Simulation summary

According to PBE+U, K3CdFe2F9 (space group P4/mmm) has a largest atomic spin magnetic moment of 3.790 μ_B.